First-principles data

NpCo2 (Fd-3m), Ni substituting for Co, 1 in 16 by DFT (PBEsol) -> lattice constant a 6.810 Å, mean distance from the doped site to its 6 nearest neighbours 2.395 Å, change in volume per atom 0.443 %
Sc2MnGe2 (No. 127), (100) surface, 6.5 Å thick film by DFT (PBEsol) (remark: not the ground state) -> net magnetic moment 0.7 μB per atom
CaO (No. 194), (0001) surface, 9.5 Å thick film by DFT-LDA -> ionization potential 4.8 eV
SrTeO4 (No. 13), (010) surface, 12.1 Å thick film by PBEsol+D3 (remark: doubtful: it includes the strain energy of another functional's geometry) -> surface energy 0.7 J/m²
SrZn2Ge2 (No. 129), (100) surface, 6.5 Å thick film by r2SCAN meta-GGA -> work function 4.0 eV
Co21Ga2B6 (Fm-3m), C substituting for B, 1 in 6 by HSE06 hybrid DFT (remark: doubtful: the cells may be in different spin or electronic states, so their differences needn't come from the stated change) -> density of states within about 0.4 eV of the Fermi level 0.290 states/eV per atom, spin polarisation near the Fermi level -14.20 %, net spin moment of the cell 31.07 μB, largest spin moment on one atom 2.150 μB
NaAg3ZrS4 (No. 215) by r2SCAN meta-GGA -> bulk modulus 35 GPa
beta-GaSe (No. 194), Bi replacing Se, 1 out of 16 by PBEsol+D3(BJ) (remark: doubtful) -> net spin moment of the cell 0.356 μB, largest spin moment on one atom 0.071 μB
Mg7In2 (No. 162), (10-11) surface, 8.1 Å thick film by HSE06 hybrid DFT (remark: doubtful: it includes the strain energy of another functional's geometry) -> surface energy 0.7 J/m²
BaMg2Bi2 (No. 139), (101) surface, 4.4 Å thick film by DFT (PBEsol) -> calculated band gap 0.6 eV
Pb2O3, slab cut parallel to the (001) plane, ≈9 Å thick, Pb → Si substitution at the outermost Pb sites by r2SCAN meta-GGA -> electron affinity 5.5 eV
InGa3Te3S (P3m1), neutral Te vacancy (site 2 of 3), 32-atom cell by HSE06+D3(BJ) -> calculated widest gap near the Fermi level 0.653 eV, calculated gap between filled and empty levels 0.653 eV
Ti4MoBi (C2/m) by r2SCAN meta-GGA -> lattice constant a 10.21 Å, lattice constant b 3.462 Å, lattice constant c 6.359 Å
Ca2CoPt3Si4 (No. 115), neutral Co-on-Pt antisite (5-fold site), cell size N_atoms = 30 by HSE06 hybrid DFT (remark: doubtful: the cells may be in different spin or electronic states, so their differences needn't come from the stated change) -> density of states within about 0.4 eV of the Fermi level 0.336 states/eV per atom, spin polarisation near the Fermi level -1.97 %, net spin moment of the cell 6.248 μB, largest spin moment on one atom 1.826 μB
MgHgS2 (No. 8), Au replacing Mg (site 2 of 2), 1 out of 8 by HSE06 hybrid DFT -> calculated widest gap near the Fermi level 0.885 eV, calculated gap between filled and empty levels 0.885 eV, net spin moment of the cell 1 μB, largest spin moment on one atom 0.286 μB
SrNiF4, slab cut parallel to the (010) plane, thickness t ≈ 7 Å (ordered-cell indices), Cl substitution at the outermost F sites by r2SCAN meta-GGA -> net magnetic moment 0.3 μB per atom
PtPd9Zn2 (No. 123), neutral Pt-site vacancy, cell size N_atoms = 48 by HSEsol -> density of states within about 0.4 eV of the Fermi level 0.755 states/eV per atom
Cu2SiS3 (No. 36), Br replacing S (next to 3 Cu and 1 Si), 1 out of 18 by DFT (PBEsol) -> net spin moment of the cell 0.964 μB, largest spin moment on one atom 0.169 μB
La2Ni2GeSi (No. 99), Cu replacing Si, 1 out of 4 by r2SCAN meta-GGA -> lattice constant a 4.221 Å, lattice constant c 6.937 Å, mean distance from the doped site to its 4 nearest neighbours 2.568 Å, change in volume per atom 0.267 %
Zr2TiIr2In3 (No. 38), (010) surface, 19.3 Å thick film by r2SCAN meta-GGA -> surface energy 1.8 J/m²
MoVS3Se (No. 25), P replacing S (site 2 of 3), 1 out of 12 by rVV10 -> density of states within about 0.4 eV of the Fermi level 0.489 states/eV per atom
MgTi2Mo (P4/mmm) by PET-OMAD-S (machine-learned potential) -> lowest optical phonon at the zone centre (negative if imaginary) 137.0 cm⁻¹
YHf4Co5 (No. 123), (110) surface, 8.9 Å thick film by DFT (PBEsol) -> density of states within about 0.2 eV of the Fermi level 0.671 states/eV per atom, largest spin moment on one atom 0.000 μB
Cu2MnSiSe4 (I-42m), B substituting for Si, 1 in 4 by r2SCAN meta-GGA -> substitution energy 1.2 eV
In4AlN5 (No. 8), neutral N-site vacancy (site 4 of 5), 30-atom supercell, referenced to the pure elements by PET-OMAD-S (machine-learned potential) -> formation energy 1.0 eV
Ba2MgZn3Al4 (No. 115), neutral Ba-site vacancy, 30-atom supercell, referenced to the pure elements by PET-MAD-S 1.6 (machine-learned potential) -> formation energy 3.2 eV
Cd2SPo (I-42d), (110) surface, 8.9 Å film by revTPSS -> calculated band gap 1.3 eV
Mg2WRh3 (P4/mmm) by HSE06 hybrid DFT -> density of states within about 0.4 eV of the Fermi level 0.447 states/eV per atom
NiAs-type TiSe, Zn replacing Ti, 1 out of 18 by PET-OMAD-S (machine-learned potential) -> substitution energy 2.3 eV
V3PdCu (I4mm), (110) surface, 8.5 Å film by HSEsol (remark: doubtful: it includes the strain energy of another functional's geometry) -> surface energy 2.4 J/m²
SnPt2Se6, nanosheet by revTPSS -> electron affinity 4.2 eV
MgVO3 (No. 63), Se replacing Mg, 1 out of 8 by HSE06 hybrid DFT -> calculated gap between filled and empty levels 1.274 eV, net spin moment of the cell 6 μB, largest spin moment on one atom 0.800 μB